[DFT (LDA)] NbS2, two-dimensional crystal, bilayer, 180° twist, S on top of Nb: vacuum work function = 6.4 eV